Computed values

When atomic H_ads on the (110) face of AlRu (space group Pm-3m, no. 221) (unreconstructed vicinal (5 4 -1) surface, steps along [1-11], 10.9 Å terraces, one H per 10.3 Å of step, H at the step bonded to 1 step-foot Ru and 1 terrace Ru) is calculated with DFT (PBEsol) (remark: converged only to about 0.04 eV), the ΔWF from the clean surface, lower of its 2 distinct values is -0.02 eV and the change in the work function from the clean surface's, the higher of its 2 distinct values is -0.01 eV.

When adsorbed atomic H on the (111) surface of Ir (space group Fm-3m) (unreconstructed, with the B step (close-packed, with a triangular microfacet), on the vicinal (332) surface with terraces 12.5 Å wide, one H per 8.1 Å of step, with H at the step, bonded to 2 Ir of the step's edge) is calculated with DFT (PBEsol) (remark: converged only to about 0.04 eV), the ΔΦ relative to the clean surface is 0.11 eV.

We ran DFT (PBEsol) on the Pd solute atom at the (100) surface of Cu (space group Fm-3m, no. 225) (unreconstructed vicinal (9 -1 1) surface, steps along [011], terrace width 11.4 Å, one Pd per 7.6 Å of step length, Pd adatom at a terrace site) (remark: converged only to about 0.04 eV) and found that its ΔΦ relative to the clean surface is -0.19 eV.